Calculations on Zr2Ti2Cu2O [I4/mmm] (species: Al, start: crystal) with r2SCAN yield a first-stage gravimetric Al uptake capacity of 8.5 %.
Calculations on P6/mmm ScB2(11-20) on Pmc21 AlGaN2(100) [wurtzite (11-20)] with r²SCAN+rVV10 yield a smallest cross-interface atomic separation of 1.62 Å and an interface dipole of -0.0201 eV.
Calculations on Bi4Si3O12 (110)/InP (110) with r²SCAN+rVV10 yield a work per unit area to separate the interface into two free surfaces of 0.578 J m⁻², a smallest cross-interface atomic separation of 1.65 Å and an interface dipole of 0.101 eV.
With r²SCAN+rVV10 with HSE06 band edges, we obtain for hexagonal BN (0001) with a hexagonal MoTe2 (0001) overlayer a VBO (MoTe2 relative to BN) of 1.86 eV and a CBO (MoTe2 relative to BN) of -2.45 eV.
With r²SCAN+rVV10 with HSE06 band edges, we obtain for BeS (110) with an AlN (11-20) overlayer a VBO (AlN relative to BeS) of -1.25 eV and a CBO (AlN relative to BeS) of 0.317 eV.
With r²SCAN+rVV10 with HSE06 band edges, we obtain for PtF4 (100) with a K2SiF6 (111) overlayer a VBO (K2SiF6 relative to PtF4) of 1.17 eV and a CBO (K2SiF6 relative to PtF4) of 8.07 eV.
Calculations on the junction between Al0.6875Ga0.3125P0.625Sb0.375 and GaAs on GaAs(001) with HSE06 + spin-orbit coupling yield a CBO (GaAs relative to Al0.6875Ga0.3125P0.625Sb0.375) of -0.127 eV, a VBO (Al0.6875Ga0.3125P0.625Sb0.375 relative to GaAs) of 0.0228 eV, a calculated band gap E_g of Al0.6875Ga0.3125P0.625Sb0.375 of 1.41 eV and a calculated band gap E_g of GaAs of 1.30 eV.
With r2SCAN, we obtain for Ga8As7N [#216] an enthalpy of formation of -0.3 eV/atom.
Calculations on InGaN2 (100) [wurtzite (11-20)]/ZnSe (100) with r²SCAN+rVV10 yield a work per unit area to separate the interface into two free surfaces of 1.54 J m⁻², a smallest cross-interface atomic separation of 1.92 Å and an interface dipole of -0.0713 eV.
Calculations on GaP (110)/cubic LaAlO3 (110), fit 2 with r²SCAN+rVV10 yield a work per unit area to separate the interface into two free surfaces of 0.692 J m⁻², a smallest cross-interface atomic separation of 1.70 Å and an interface dipole of 1.49 eV.
Calculations on P6/mmm LaGa2(10-11) on Fm-3m NaF(100) with r²SCAN+rVV10 (remark: this method failed a lab check: work of separation) yield a work per unit area to separate the interface into two free surfaces of 0.396 J m⁻².
Calculations on Rh (001) on top of CaSnO3 (001) with r²SCAN+rVV10 (remark: this method failed a lab check: a work of adhesion's change between two substrates) yield a reversible work per unit area to separate the interface into two free surfaces of 2.21 J m⁻², a work of adhesion (capped at twice the metal surface energy) of 2.21 J m⁻² and a contact angle of 106 deg.
With a dielectric-dependent hybrid + spin-orbit coupling, we obtain for AgNbO3/CaSnO3 on AgNbO3(001) (remark: this method failed a lab check: barrier for electrons) a CBO (CaSnO3 relative to AgNbO3) of 1.28 eV.
With r²SCAN+rVV10 with HSE06 band edges, we obtain for ZrAl3 (101) on BeS (110) (remark: this method failed a lab check: a barrier's change between two metals on one substrate) a φ_Bn of 1.49 eV and a φ_Bp of 2.59 eV.
Calculations on LaN (100)/YScO3 (100) with r²SCAN+rVV10 yield a work per unit area to separate the interface into two free surfaces of 1.04 J m⁻², a smallest cross-interface atomic separation of 2.26 Å and an interface dipole of -0.699 eV.
With r²SCAN with HSE06 band edges, we obtain for a NiGe/GaP (110) Schottky contact (remark: this method failed a lab check: a barrier's change between two contacts on one III–V crystal; this method failed a lab check: a barrier's change between two nitrides or other such compounds on Si or Ge) a φ_Bn of 1.31 eV and a φ_Bp of 0.920 eV.
With r2SCAN, we obtain for ordered CaPbZr0.5Ti1.5O6 [#75] a net magnetic moment μ of 0.0 μB per atom.
Calculations on Pnma CaTiO3(100) on F-43m BeSe(110) with r²SCAN+rVV10 with HSE06 band edges yield a VBO (CaTiO3 relative to BeSe) of -3.29 eV and a CBO (CaTiO3 relative to BeSe) of -2.70 eV.
Calculations on MgZnIn2N2S2 [Pca21] with r2SCAN yield a bulk modulus B of 97 GPa.
With HSE06 + spin-orbit coupling, we obtain for the junction between InGaSb (In fraction 0.5) and In0.375Al0.375Ga0.25Sb on In0.25Al0.75Sb(001) a CBO (In0.375Al0.375Ga0.25Sb relative to In0.5Ga0.5Sb) of 0.369 eV, a VBO (In0.5Ga0.5Sb relative to In0.375Al0.375Ga0.25Sb) of 0.180 eV, a calculated band gap E_g of In0.5Ga0.5Sb of 0.271 eV and a calculated band gap E_g of In0.375Al0.375Ga0.25Sb of 0.820 eV.
Calculations on CuGaS2 (101) with a CuCl (110) overlayer, fit 2 with r²SCAN+rVV10 with HSE06 band edges yield a VBO (CuCl relative to CuGaS2) of 0.0658 eV and a CBO (CuCl relative to CuGaS2) of 0.246 eV.
With r²SCAN+rVV10 with HSE06 band edges, we obtain for P42/mnm GeO2(101) on Fm-3m Na2Te(111) a VBO (GeO2 relative to Na2Te) of -2.46 eV and a CBO (GeO2 relative to Na2Te) of -1.43 eV.
Calculations on NiTe2 (0001)/MgI2 (0001) with r²SCAN+rVV10 yield a smallest cross-interface atomic separation of 3.87 Å and an interface dipole of 0.224 eV.
Calculations on SrGd2O4 (001) with a SrF2 (110) overlayer, fit 2 with r²SCAN+rVV10 with HSE06 band edges (remark: 4f levels left out) yield a VBO (SrF2 relative to SrGd2O4) of -3.63 eV and a CBO (SrF2 relative to SrGd2O4) of 0.358 eV.
Calculations on ScVO4 (110) with a SnO2 (100) overlayer, fit 2 with r²SCAN+rVV10 with HSE06 band edges yield a VBO (SnO2 relative to ScVO4) of 0.143 eV and a CBO (SnO2 relative to ScVO4) of -1.14 eV.
Calculations on P63/mmc Hf3Al3C5(0001) on F-43m AlAs(110) with r²SCAN+rVV10 (remark: this method failed a lab check: work of separation) yield a work per unit area to separate the interface into two free surfaces of 1.78 J m⁻².
Calculations on a (1 0 -1)-oriented surface of Tc4N [#12] with r2SCAN yield an E_surf of 2.4 J m⁻².
With HSE06 + spin-orbit coupling, we obtain for the junction between GaAsSb (Sb fraction 0.5625) and InAlAs (In fraction 0.125) on In0.125Al0.875As(001) a CBO (In0.125Al0.875As relative to GaAs0.4375Sb0.5625) of 0.0132 eV, a VBO (GaAs0.4375Sb0.5625 relative to In0.125Al0.875As) of 1.15 eV, a calculated band gap E_g of GaAs0.4375Sb0.5625 of 0.786 eV and a calculated band gap E_g of In0.125Al0.875As of 1.95 eV.
Calculations on VP (10-10)/AlN (10-10) with r²SCAN+rVV10 (remark: this method failed a lab check: work of separation) yield a work per unit area to separate the interface into two free surfaces of 1.27 J m⁻².
With r²SCAN+rVV10 with HSE06 band edges, we obtain for SrN6 (011) with a NaBr (100) overlayer a VBO (NaBr relative to SrN6) of -0.172 eV and a CBO (NaBr relative to SrN6) of 0.252 eV.
Calculations on AlN (11-20)/CuCl (110) with r²SCAN+rVV10 yield a work per unit area to separate the interface into two free surfaces of 1.26 J m⁻², a smallest cross-interface atomic separation of 1.93 Å and an interface dipole of -1.16 eV.
Calculations on Ag (100)/Y2SiO5 (10-1) with r²SCAN+rVV10 yield a smallest cross-interface atomic separation of 2.29 Å and an interface dipole of 0.0529 eV.